Computed values

crystal, symmetry, system, theory, remark, result
amorphous HfO₂ with 6.7 OH per 100 Å² of surface, -, "reaction O-[C4H12NSi]* + HfCp(NMe2)3 → O-Hf(C5H5)(NMe2)2* + [C4H12NSi]NMe2 (HfCp(NMe2)3 = (cyclopentadienyl)tris(dimethylamido)hafnium) at a full inhibitor layer of bis(dimethylamino)dimethylsilane (bound by SiMe2(NMe2)2 + H* → SiC4H12N* + C2H7N; 1.7 per nm²), less one molecule per cell,, at a gas pressure of 10 Pa, in a 1.19 nm² simulation cell", transition-state theory on r²SCAN+rVV10, "not checked against measurements; from a constrained structure, not a true saddle; one patch of a glass that a learned potential made; with estimated vibrations", "log10(A / s⁻¹) for the reaction from the adsorbed state at 250 °C 8.1; log k (base 10, k in s⁻¹) for the surface reaction from the adsorbed state at 250 °C -10.7"
amorphous In-Ga oxide (In:Ga = 3:1), -, "Ga atom (neighbours O at 1.94, 1.95, 1.95 and 1.98 Å; H at 1.66 Å; nearest metal In at 2.96 Å; 1.66 Å from the defect) at an O vacancy holding two H (charge 0; as two H on metals; the missing O was bonded to 2 In and 2 Ga; nearest metals Ga at 2.1 Å, In at 2.1 Å, Ga at 2.2 Å, In at 2.5 Å and Ga at 3.3 Å)", LAK ΔSCF on r²SCAN geometries, not checked against measurements; a learned potential made the glass, Ga 2p core-level shift (CLS) from the mean Ga binding energy in the pristine film -0.15 eV
gaseous Ni(CO)2(py)⁻, -, "doublet, anion of: dicarbonyl(pyridine)nickel", ωB97X-D3(BJ), -, Hirshfeld charge on Ni -0.05 e; Hirshfeld charge on each CO ligand -0.19 e; Hirshfeld charge on the pyridine ligand -0.57 e; Hirshfeld ρs(Ni) 0.00; Hirshfeld spin per CO 0.04; Hirshfeld spin population on the pyridine ligand 0.92
"O vacancy with 2 of its neighboring O swapped for 2 N, near the a-Al₂O₃/a-InGaZnO₄ interface", -, "in the amorphous InGaZnO₄, 1.5 Å away from interface 1", hybrid DFT (HSE06), one site in one model; this method missed its lab check, +3/+2 CTL referenced to the VBM of amorphous InGaZnO₄ 1.18 eV
NbRuB, Pmma, "relaxed using the r2SCAN functional, b the shortest axis and a the longest", LAK, -, areal ballistic conductance for transport normal to the (111) plane 0.666 ×10¹⁵ S/m²
substitutional In on one Al site 5.3 Å below the Al-terminated Al₃Ta(110) surface, -, -, rev-vdW-DF2, -, In z-coordinate relative to the top atoms of the clean slab (positive towards vacuum) -5.31 angstrom; distance of In from the ideal lattice position 0.03 angstrom; shortest d(In–Al) 2.76 angstrom; shortest d(In–Ta) 2.92 angstrom; Bader charge on In -0.77 e; maximum displacement of the host atoms 0.09 angstrom
wurtzite AlN(0001) capacitor with Ru(0001) electrodes under short-circuit boundary conditions, -, "12 cation planes thick, hcp Ru strained to fit the film, abrupt single-domain model, at the interface that the polarization points toward", r²SCAN+rVV10, not checked against measurements, areal density of contacts between aluminum in the film and ruthenium in the electrode 24.0 per nm²; shortest Al(film)–Ru(electrode) distance 2.64 angstrom; average Al(film)–Ru(electrode) bond length 2.85 angstrom
Mo(110) with adsorbed MoF₆, -, -, RPBE//rev-vdW-DF2, "the same calculation in rev-vdW-DF2 missed its lab check; an adsorbed state has a lower form, perhaps behind a barrier", ΔE_ads (negative for stable adsorption) -1.46 eV; formation energy E_f with respect to solid molybdenum and gaseous HF and H₂ -2.60 eV
"GaN (wurtzite), Lu content 50% of cation sites", -, "fully relaxed, single Ga₂₄Lu₂₄N₄₈ SQS", DFT (LDA), not checked against measurements, squared thickness-mode coupling factor k_t² 22.2 %
4H-SiC, P63mc, "P migration by the interstitial mechanism, path: the lowest for long-range travel within one plane, charge +3", DFT-PBEsol, a rival form or path lies close; not checked against measurements, "lowest principal value of the migration dipole tensor, P_saddle − ⟨P_ground⟩ with the ground state averaged over its orientations (positive when it dilates the lattice) -17.4 eV; intermediate principal component of the activation elastic dipole, saddle point minus orientation-averaged ground state (positive if it expands the crystal) -16.5 eV; largest eigenvalue of ΔPij = Pij(saddle) − ⟨Pij(ground state)⟩ averaged over orientations (positive for lattice expansion) -10.7 eV"
"Ce-substituted Pca2₁ HfO₂, 6.25% of cation sites", -, "ε = +3% (biaxial), (111) film, Hf₃₀Ce₂O₆₄ SQS supercell, uniform P reversal along the tetragonal-mediated path", DFT (LDA), the same calculation in r2SCAN+rVV10 missed its lab check; the tetragonal structure is distorted; real films switch at far lower fields, "ideal coercive field from the steepest point of the switching energy profile, forward 8.3 MV/cm; intrinsic coercive field from the maximum slope of the switching path, backward 25.4 MV/cm"
amorphous In-Zn oxide (In:Zn = 1:1), -, "O atom (bonded to 1 In and 3 Zn; 3.25 Å from the defect) at interstitial H (charge +1; as a hydroxyl; nearest metals Zn at 2.5 Å, Zn at 2.5 Å, In at 2.8 Å, In at 2.9 Å and In at 3.1 Å)", DFT (r2SCAN), "not checked against measurements; a learned potential made the glass; without the cell's charged background, about 0.2 eV higher per unit of positive charge; with the core hole its sign may differ", "initial-state O 1s core-level shift (CLS) from the mean O binding energy in the defect-free film 0.13 eV; ΔEB(O 1s, initial state) with respect to the same site in the defect-free cell 0.12 eV"
clean Si(100)-p(2×2) with buckled dimers, -, "N atom (bonded to 2 C and Si, and to Si of the surface; one of 2 alike) of intact adsorbed SiH2(NMe2)2, adsorbed at a surface density of 0.85 × 10¹⁴ per cm²", r²SCAN+rVV10, "partly dissociated, with a bond stretched by over 18%", bond length d(N-C) 1.47 angstrom; bond length d(N-Si) 2.14 angstrom; N(adsorbate)-Si(surface) bond distance 1.87 angstrom; vertical distance above the highest heavy atom of the adsorbate-free surface 1.5 angstrom
gallium monoarsenide (GaAs), -, "Mn at the Ga position, M_tot = 4 μ_B at q = 0, M_tot = 5 μ_B at q = -1", DD-r²SCAN, depends on the cell's size; such values missed their lab check, emission FWHM at 0 K for electron capture in charge state 0 0.08 eV; emission FWHM at 0 K for hole capture in charge state -1 0.07 eV
bare W(110), -, "ordered monolayer of the alkyne C20H38 (R-C≡CH → RCC* + ½ H2, R = octadecyl), 4.04 molecules per nm², 2 per cell", rev-vdW-DF2, this kind of calculation missed its lab check, "z_max(molecules) − z_max(uncoated surface), excluding H atoms 18.0 angstrom"
vapor-phase abstraction reaction of TiBr₄ with hydrogen atoms producing TiBr₃ and HBr, -, -, PW6B95-D3(BJ)//ωB97X-D3(BJ), the same calculation in ωB97M-V missed its lab check on activation energies, "enthalpy of activation at 298 K (doublet pathway, from separated reactants) 12.3 kJ/mol"